the gas-phase reaction Hf(SiMe3)Cl3 → HfCl3 + SiMe3 was studied in CCSD(T)//PBE0-D3(BJ) (remark: not checked against measurements), where its enthalpy of bond dissociation at 298 K equals 257.9 kJ mol⁻¹.
Within r2SCAN+rVV10, initially clean Ge(100)-p(2×2) with buckled dimers after adsorption of 3.1 Br atoms per nm² (surface unit cell of 1.28 nm²) (remark: from a provisional projection) is found to have a ⟨ICOHP⟩ of intact Ge–Ge back bonds, before modification, surface Ge sites taking up 1 added Br of -4.86 eV and a back-bond strength as mean ICOHP after modification, intact Ge–Ge bonds of surface Ge bonded to 1 added Br of -4.92 eV.
Within HSE06 on r2SCAN geometries, an O atom (bonded to 2 In and 1 Ga; 2.81 Å from the defect) at an O vacancy (charge +2; the missing O was bonded to 3 In and 1 Ga; nearest metals Ga at 2.1 Å, In at 2.3 Å, In at 2.6 Å, In at 2.6 Å and Ga at 3.3 Å) in a-InGaZnO4 (low density, 5.53 g/cc) (remark: such values missed their lab check; a learned potential made the glass; includes a lasting rearrangement of the glass) is found to have a ¹⁷O quadrupolar coupling constant C_Q of 6.60 MHz.
Within r2SCAN+rVV10, a surface Zr atom (bonded to 6 O, and to N of the adsorbate; 1.5 Å below the adsorbate-free surface's top heavy atom) beside reacted Hf(NEtMe)4 (turned into C12H33HfN4 (with H from the slab, on O and Zr)) on hydroxylated monoclinic ZrO2(-111) surface (4.5 bridging OH/nm²) (adsorbed at an areal density of 0.75/nm²) (remark: other products may be lower) is found to have a distance from Zr to its nearest bonded O neighbour of 2.04 Å, a max. Zr-O bond distance of 2.53 Å and a d(Zr–N_ads) of 2.37 Å.
Within PBEsol on rescaled r2SCAN geometries, a free-standing (110) nanofilm (thickness 0.57 nm) of tetragonal Al2Cu (I4/mcm, no. 140) (5 atomic planes, both surfaces truncated at the Al plane 1.35 Å above the next Al plane, ordered array of 4.9 O adatoms per nm² on the upper surface, current in the [1-1-1] direction at 300 K) (remark: not checked against measurements) is found to have a width-normalized ballistic conductance of 3.00 G₀/nm, a Sharvin conductance per unit cross section GSh/A of 0.411 ×10¹⁵ S/m², a ballistic conductance per area normalized to the bulk value of 0.418, a conductivity relative to bulk at the same constant relaxation time of 0.293 and a G_bal/G_bal,clean along the same crystal direction of 0.368.
Within harmonic transition-state theory on r2SCAN+rVV10//rev-vdW-DF2, the surface reaction Al(CH3)F2_ads → AlF2_ads + CH3_ads at the Al/Co-terminated (110) surface of CoAl (remark: the same calculation in rev-vdW-DF2 missed its lab check on barriers; no saddle, as the path falls straight to the products; the slab's lower magnetic state isn't used) is found to have a log10(kf/s⁻¹) at 200 °C of 11.4, a log10(kf/s⁻¹) at 300 °C of 11.4, a log10(kf/s⁻¹) at 400 °C of 11.5, a log10 of the site-normalized backward rate constant in s⁻¹ at unit coverages, 300 °C of 7.3 and a reactive sticking coefficient at 300 °C (log10) of 0.0.
P42/nmc-phase ZrO2 whose cation sites are 6.25% Li and whose O sites are 4.69% vacant, the vacancies compensating the dopant (fully relaxed, single Zr30Li2O61 SQS) was studied in r2SCAN+rVV10 (remark: not checked against measurements), where its calculated VBM–CBM gap (counting any defect levels) equals 4.4 eV.
Li in solid solution in cubic Cu (Fm-3m, no. 225) was studied in optB86b-vdW on r2SCAN geometries (remark: the same calculation in r2SCAN missed its lab check on differences between solutes), where its equilibrium activation energy for diffusion by the vacancy mechanism, relative to its most stable site equals 1.81 eV.
Within optB88-vdW//rev-vdW-DF2, the bond scission of adsorbed CH3N(CH2)NH2 that gives CH3N(CH)NH2* and H* on cobalt (0001) (remark: not checked against measurements) is found to have a ΔEr (each adsorbed species calculated separately) of -0.04 eV.
Within PBE0-D3(BJ)//ωB97X-D3(BJ), gaseous ZnEt(NHMe) (name: ethyl(methylamido)zinc) (remark: not checked against measurements; the ion is at best metastable) is found to have an adiabatic electron affinity of -0.31 eV and an E(neutral) − E(anion) at the anion's equilibrium geometry of 0.45 eV.
Within r2SCAN+rVV10, TiCl4 on clean α-Al2O3(1-102) (molecular adsorption, coverage 0.82 nm⁻²) is found to have a deformation energy of the surface of 2.20 eV, an adsorbate contribution to the deformation energy of 3.15 eV, an E_int between the deformed adsorbate and surface of -8.36 eV, a change in nonlocal dispersion energy on adsorption of -0.58 eV, a ZPE change on adsorption of 0.05 eV and a harmonic wavenumber of the highest-frequency adsorbate mode of 558 cm-1.
N on O's site next to interstitial H in β-Ga2O3 (C2/m) (charge 0, on the O site with 3 Ga at 1.84 to 1.94 Å, atom: O with 3 Ga at 1.86 to 1.98 Å, 1.7 Å from the defect) was studied in PBEsol ΔSCF on r2SCAN geometries (remark: such values missed their lab check), where its O 1s binding energy shift with respect to the corresponding site in the pristine bulk equals 0.22 eV and its ΔEB(O 1s) relative to the perfect-crystal O site average equals 0.33 eV.